First-principles data

r2SCAN on r2SCAN+rVV10 geometries run on Si0.5Ge0.5(100), with OH on each dimer's Si and H on its Ge, on alternate sides of the row, surface Si atom (bonded to Si and 2 Ge, and to O of the adsorbate; 1.5 Å below the adsorbate-free surface's top heavy atom) beside reacted AlMe2(OiPr) (turned into C5H14AlO2 (with OH from the slab, on Si)), coverage 0.82 per nm² (remark: one random arrangement of the alloy; other products may be lower) finished: Bader effective charge of silicon in the ground state = 0.90 e, Si Bader charge (core-hole state, incl. hole charge) = 0.11 e
DD-PBE0 on HSE06 geometries run on HfO2 [Pca21], Zr on Hf's site next to interstitial O, charge +1, spin 1/2, about C1 symmetry, nucleus: O with 1 O at 1.31 Å, 1 Hf at 2.14 Å and 1 Zr at 2.20 Å, part of the defect and with the most spin (remark: this charge is never the stable one; the electron may be partly the host's own) finished: a_iso(¹⁷O) = -39.7 MHz, ¹⁷O dipolar hyperfine coupling T (A∥ = a_iso + 2T) = -87.7 MHz, local spin population from Voronoi analysis = 0.482 electrons
r2SCAN molecular dynamics run on initially bare β-Si3N4(10-10), then modified (2 N replaced by 3 O: 3.0 per nm²), recoil ejection of SiO from the surface, kick along the outward normal to the group SiO as a whole with ligands that it shared with its neighbours, which has 1 Si-N, 2 Si-O and 1 O-Si bonds to the surface and whose Si lies 1.04 Å below the highest atom, 1.32 nm² cell at 0 K, one trajectory after a recoil of 20.83 eV finished: magnetisation integrated within the SiO group's atomic spheres at t = 5.82 fs = 0.00 μ_B, magnetisation integrated within the SiO group's atomic spheres at t = 12.78 fs = 0.00 μ_B, magnetisation integrated within the SiO group's atomic spheres at t = 20.83 fs = 0.17 μ_B, magnetisation integrated within the SiO group's atomic spheres at t = 32.38 fs = 0.72 μ_B, magnetisation integrated within the SiO group's atomic spheres at t = 46.4 fs = 0.36 μ_B, magnetisation integrated within the SiO group's atomic spheres at t = 63.45 fs = 0.55 μ_B
HSE06 on r2SCAN geometries run on In-Ga-Zn oxide (amorphous, 1:1:2 metal atomic ratio), Zn atom (bonded to 4 O; to 5 O without the defect; 2.18 Å from the defect) at an O vacancy with one H 3.1 Å away (charge -1; as H on metal; the missing O was bonded to 1 In, 1 Ga and 2 Zn; the metals nearest to the vacant site are In at 1.7 Å, In at 2.1 Å, Zn at 2.2 Å, Ga at 2.7 Å and Zn at 3.2 Å) (remark: such values missed their lab check; a learned potential made the glass; metals trap two of the electrons, and in HSE06 such forms are almost never as stable as charge +1; includes a lasting rearrangement of the glass) finished: zinc-67 quadrupolar coupling C_Q = 42.7 MHz